Computed values

Formula	Space group	Case	Method	Remark	Cell volume per atom [Å³ per atom]
AlGaIn2Se4	C2	+3% biaxial strain in the (001) plane	PBEsol	-	28.0
1T-VSe2	P-3m1	-	BEEF-vdW	doubtful: it relaxed to a cell whose proportions differ from the given one's by over 8%	21.8
H2SeSr2	I4/mmm	-	LDA	-	18.9
NiRu2W	P4/mmm	-	PET-OMat-S (machine-learned potential)	-	13.6